Computed values

1. vacuum-separated HfO2 (101) slab containing 5 cation planes and constructed from the tetragonal structure (space group P42/nmc), atomic oxygen chemisorbed as peroxide, 4 per side in each 45 Å² surface cell, axes of the 3.6 × 3.6 × 5.2 Å cell: r2SCAN+rVV10 (remark: not checked against measurements; the bare film is only metastable; it may have no barrier to the lower form; only metastable) energy change on O2 uptake by the bare film to form peroxide, per oxygen atom added (negative if favored) 0.524 eV, ionization energy shift with respect to the bare film (referenced to the bulk band edge, average of both faces) 0.53 eV
2. Ni(PF3)4* dissociation to Ni(PF3)3* and PF3* on the mixed Ni/Si termination of NiSi(010) (b < a < c setting): harmonic transition-state theory on optB88-vdW//rev-vdW-DF2 (remark: the same calculation in rev-vdW-DF2 missed its lab check on barriers; the surface itself rearranges; only an estimate, as no saddle converged) log10(kf/s⁻¹) at 200 °C -2.4, log10(kf/s⁻¹) at 300 °C 0.2, log10(kf/s⁻¹) at 400 °C 2.0, log10 of the reverse rate coefficient in s⁻¹ per surface site at 300 °C, for unit coverages of the reacting species -11.8, log10 of the reaction probability per incident gas molecule at 300 °C -12.2